DFT results

Q: What does DFT-r2SCAN give for missing O atom near the interface of an Al2SiO5 film on GaN(0001) (3.0 Å into a-Al2SiO5 from interface 1, Ga-face GaN(0001)/a-Al2SiO5, site bonded to 1 Al and 1 Si) (remark: one site in one model; includes a wider rearrangement of the stack; not converged with the cell's size; a lower structure may be missing; the same calculation in HSE06 missed its lab check)?
A: The Fermi level position above the GaN VBM where the stable charge state changes between +2 and 0 is 1.71 eV.

Q: What does HISS give for a Ga dangling bond (backed by three N) after Cl addition, near the interface of SiO2 on the polar faces of GaN (distance from interface 1 0.6 Å, within GaN, (0001) Ga-face in contact with SiO2) (remark: one site in one model; a metastable level in HSE06; a lower structure may be missing; the passivant also bonds to other atoms; the passivant doesn't stay bonded at the defect; the defect moves or rebonds away from this site; the same calculation in HSE06 missed its lab check)?
A: The Fermi level position above the GaN VBM where the stable charge state changes between +1 and 0 is 0.39 eV.

Task: estimate the HISS result for an O interstitial near the HfO2/GaN(0001) interface (1.0 Å into the amorphous HfO2 from interface 1, the Ga face, (0001), of GaN against HfO2, bonded to 2 Ga + 1 N at charge +2, bonded to 1 Ga + 2 Hf at charge -2) (remark: one site in one model; the defect moves or rebonds away from this site; its depth differs with its charge; the same calculation in HSE06 missed its lab check).
Answer: Fermi level position above the GaN VBM where the stable charge state changes between +2 and 0 0.92 eV